DFT results

Task: estimate the SCAN+rVV10 result for TiMoTe4 in Pmmn.
Answer: DOS within ~0.4 eV of E_F 0.647 states/eV per atom

Q: What does r2SCAN give for Sr4ZnCd in Cmmm?
A: The DOS within ~0.4 eV of E_F is 0.852 states/eV per atom and the highest phonon frequency at q = 0 for the cell used in the calculation is 120.0 cm⁻¹.

Q: What does HSE06 give for NiAuCu2Sn8 in I4/mmm?
A: The DOS within ~0.4 eV of E_F is 0.364 states/eV per atom.

Q: What does WC give for AuAg in Pmma?
A: The DOS within ~0.4 eV of E_F is 0.290 states/eV per atom.

Task: estimate the MGGAC result for ZrTaIrSi2 in F222.
Answer: DOS within ~0.4 eV of E_F 0.806 states/eV per atom

Task: estimate the PBEsol result for Au10CoNi in I4/mmm (remark: not the ground state).
Answer: DOS within ~0.4 eV of E_F 0.656 states/eV per atom, spin polarisation near the Fermi level -49.11 %, G_VRH 31.72 GPa, polycrystalline Young's modulus (Hill) 89.81 GPa, elastic stiffness c11 215.4 GPa and elastic stiffness c12 154.2 GPa

Q: What does LDA give for Mg6NiPtPd4 in I4/mmm (+1.6% uniaxial strain along [001], other dimensions held)?
A: The DOS within ~0.4 eV of E_F is 0.310 states/eV per atom.

Q: What does HSE06 give for TiCuAg in P63/mmc?
A: The DOS within ~0.4 eV of E_F is 0.602 states/eV per atom, the G_VRH is 44.87 GPa, the polycrystalline Young's modulus (Hill) is 120.1 GPa, the highest phonon frequency at q = 0 for the cell used in the calculation is 218.6 cm⁻¹, the mixing energy relative to TiCu2 and TiAg2 in the P6/mmm structure is 19.08 meV per atom and the ν_VRH is 0.339.

Q: What does revTPSS give for CaPd2As4 in I4/mmm?
A: The DOS within ~0.4 eV of E_F is 0.341 states/eV per atom.

Q: What does HSE06 give for In4Ni4BiSb3 in P-43m?
A: The DOS within ~0.4 eV of E_F is 0.339 states/eV per atom, the highest phonon frequency at q = 0 for the cell used in the calculation is 184.4 cm⁻¹ and the mixing energy relative to InNiSb and InNiBi in the F-43m structure is 3.263 meV per atom.

Q: What does HISS give for hP12-WB2 in P63/mmc?
A: The DOS within ~0.4 eV of E_F is 0.213 states/eV per atom.

Task: estimate the r2SCAN result for LaLuSeS in Cm.
Answer: DOS within ~0.4 eV of E_F 0.423 states/eV per atom and highest phonon frequency at q = 0 for the cell used in the calculation 288.7 cm⁻¹

Task: estimate the r2SCAN result for Cu3Ge in P4/mmm (on the lattice of Pd3Ge).
Answer: DOS within ~0.4 eV of E_F 0.343 states/eV per atom

Task: estimate the r2SCAN result for BaCa2LaNi in P4/mmm.
Answer: DOS within ~0.4 eV of E_F 0.893 states/eV per atom and highest phonon frequency at q = 0 for the cell used in the calculation 179.2 cm⁻¹

Task: estimate the r2SCAN+rVV10 result for Sn2Ge3 in Imm2.
Answer: DOS within ~0.4 eV of E_F 0.078 states/eV per atom

Task: estimate the optB88-vdW result for Ir6Zn3Al2Ga in Immm.
Answer: DOS within ~0.4 eV of E_F 0.294 states/eV per atom